Formula, Symmetry, Method, Result, expt.
Ga2Te3, P42/mnm, r2SCAN+rVV10, formation energy -0.3 eV per atom, "Ga2Te3 (α, F-43m): formation enthalpy -239 kJ/mol"
bismuthyl nitrate (BiO(NO₃)), Aem2, r2SCAN+rVV10, shear modulus 22 GPa; Young's modulus 57 GPa, -
CoFe₅TiSc₂, P3̄m1, r²SCAN, bulk modulus 130 GPa, -
LiPtRhO4, P4122, r²SCAN, density 7.73 g/cm³; energy above competing phases -5 meV/atom; cohesive energy 4.58 eV/atom, -
CdZr₂O, P6₃/mmc, r²SCAN, calculated band gap 0.0 eV, -
Ir₃Ni₂La, Amm2, "r2SCAN, from the Fermi surface", mean plasma frequency 3.71 eV, -
UCoSrBaO₆, P1̄, r2SCAN+U, formation energy -2.9 eV per atom, -
Fe₂CaSi₂, I4/mmm, r²SCAN, density 4.37 g/cm³; energy above competing phases 33 meV/atom; cohesive energy 4.50 eV/atom; states at Fermi level 0.37 per eV per atom, -
HfPbO₄, P2₁2₁2, HSE06, calculated band gap 2.7 eV, -
ordered La₂Te₁.₅S₁.₅, Pmc2₁, r2SCAN+rVV10, volume 29 Å³ per atom, -
Ti8O15, C2/m, r²SCAN, formation energy -3.3 eV per atom, Ti8O15 (P-1): formation enthalpy -7105 kJ/mol (298 K)
Ti3N4, P63/m, "r2SCAN, harmonic", "lowest optical phonon at Γ (negative if imaginary) by r2SCAN -102 cm⁻¹; highest phonon at Γ without the LO shift by r2SCAN 838 cm⁻¹; lowest phonon among the waves that double the cell (negative if imaginary) by r2SCAN -39 cm⁻¹; most imaginary phonon (negative, or 0 if there is none) by r2SCAN -102 cm⁻¹; top of the phonon spectrum by r2SCAN 868 cm⁻¹", -